Computed values

Task: estimate the v2-sregTM result for rhombohedral V<sub>8</sub>Ga<sub>4</sub>BC<sub>3</sub> in R3m (+1.6% biaxial strain in the (0001) plane).
Answer: density of states within about 0.4 eV of the Fermi level 0.559 states/eV per atom

Task: estimate the DFT (PBEsol) result for orthorhombic B<sub>3</sub>Al<sub>4</sub>As<sub>6</sub>Bi in Imm2.
Answer: density of states within about 0.4 eV of the Fermi level 0.143 states/eV per atom

Task: estimate the DFT (PBEsol) result for monoclinic V<sub>2</sub>Pt<sub>2</sub>S<sub>6</sub>TeSe in Cm.
Answer: density of states within about 0.4 eV of the Fermi level 0.381 states/eV per atom, spin polarisation near the Fermi level 31.23 % and largest spin moment on one atom 0.962 μB

Q: What does SOGGA give for tetragonal Ni<sub>3</sub>B in I-42m?
A: The density of states within about 0.4 eV of the Fermi level is 0.836 states/eV per atom.

Q: What does DFT-LDA give for cubic Co<sub>2</sub>Si<sub>3</sub>Ge in Pn-3m?
A: The density of states within about 0.4 eV of the Fermi level is 0.358 states/eV per atom.

Task: estimate the DFT (PBEsol) result for LaIrSi in P213.
Answer: density of states within about 0.4 eV of the Fermi level 0.404 states/eV per atom

Q: What does BEEF-vdW give for monoclinic SrCaPtCuAl<sub>4</sub> in C2 (Amm2 order)?
A: The density of states within about 0.4 eV of the Fermi level is 0.432 states/eV per atom.

Q: What does optB86b-vdW give for rhombohedral CuPtAl<sub>12</sub> in R-3?
A: The density of states within about 0.4 eV of the Fermi level is 0.370 states/eV per atom.

Task: estimate the DFT (PBEsol) result for trigonal Ba<sub>3</sub>FeSb<sub>2</sub>O<sub>6</sub> in P-3m1.
Answer: density of states within about 0.4 eV of the Fermi level 0.435 states/eV per atom, spin polarisation near the Fermi level -53.24 % and largest spin moment on one atom 3.454 μB

Task: estimate the BLYP result for cubic Bi<sub>2</sub>Ir<sub>2</sub>O<sub>7</sub> in Fd-3m.
Answer: density of states within about 0.4 eV of the Fermi level 0.354 states/eV per atom

Q: What does DFT (PBEsol) give for tetragonal FeAu<sub>9</sub>Cu<sub>2</sub> in P4/mmm (on the lattice of FePt9Cu2)?
A: The density of states within about 0.4 eV of the Fermi level is 0.532 states/eV per atom, the spin polarisation near the Fermi level is -56.05 % and the largest spin moment on one atom is 2.873 μB.

Task: estimate the r2SCAN meta-GGA result for rhombohedral Ga<sub>4</sub>Al<sub>2</sub>N<sub>3</sub>AsP<sub>2</sub> in R3 (+1.6% biaxial strain in the (0001) plane).
Answer: density of states within about 0.4 eV of the Fermi level 0.064 states/eV per atom, energy relative to the unstrained cell 5.854 meV/atom and mean in-plane stress, positive in tension 3.719 GPa

Q: What does DFT (PBEsol) give for MnRu2Ga in R-3m?
A: The density of states within about 0.4 eV of the Fermi level is 0.462 states/eV per atom and the largest spin moment on one atom is 2.524 μB.

Q: What does rev-vdW-DF2 give for Pt5SSe8Te in P3m1 (+2% biaxial strain in the (0001) plane)?
A: The density of states within about 0.4 eV of the Fermi level is 0.326 states/eV per atom, the energy relative to the unstrained cell is 8.657 meV/atom and the mean in-plane stress, positive in tension is 3.322 GPa.

Task: estimate the DFT-LDA result for monoclinic HfZrVS<sub>6</sub> in Cm (no spin).
Answer: density of states within about 0.4 eV of the Fermi level 0.644 states/eV per atom

Task: estimate the HSE06 hybrid DFT result for Zr2TiV6Mn3 in Immm (+0.5% uniaxial strain along [001]).
Answer: density of states within about 0.4 eV of the Fermi level 0.659 states/eV per atom, energy relative to the unstrained cell 0.307 meV/atom and uniaxial stress, positive in tension 1.378 GPa

Q: What does DFT (PBEsol) give for orthorhombic MnAu<sub>5</sub> in Pmmn (-2.4% biaxial strain in the (100) plane)?
A: The density of states within about 0.4 eV of the Fermi level is 0.388 states/eV per atom, the spin polarisation near the Fermi level is -28.36 %, the largest spin moment on one atom is 3.953 μB and the mean in-plane stress, positive in tension is -1.586 GPa.

Task: estimate the DFT (PBEsol) result for hexagonal Ta<sub>2</sub>Nb<sub>2</sub>MoP<sub>5</sub> in P-6m2.
Answer: density of states within about 0.4 eV of the Fermi level 0.299 states/eV per atom

Q: What does r2SCAN+rVV10 give for monoclinic Cu<sub>4</sub>Rh<sub>2</sub>NiAl<sub>7</sub> in C2/m (on the lattice of Ru4Rh2NiAl7)?
A: The density of states within about 0.4 eV of the Fermi level is 0.280 states/eV per atom.

Task: estimate the r2SCAN meta-GGA result for TaNbAu6Zn4 in P4/mmm (at 10 GPa).
Answer: density of states within about 0.4 eV of the Fermi level 0.376 states/eV per atom

Q: What does HSE06 hybrid DFT give for W2Sn2S5Se3 in P3m1?
A: The density of states within about 0.4 eV of the Fermi level is 0.176 states/eV per atom.

Q: What does rSCAN give for PdPt3Si4 in Cm?
A: The density of states within about 0.4 eV of the Fermi level is 0.236 states/eV per atom.

Task: estimate the LAK result for monoclinic CoPd<sub>2</sub>NiSi<sub>4</sub> in Pm (-3% biaxial strain in the (001) plane).
Answer: density of states within about 0.4 eV of the Fermi level 0.261 states/eV per atom

Task: estimate the SOGGA result for Co2SeS in P-3m1.
Answer: density of states within about 0.4 eV of the Fermi level 0.975 states/eV per atom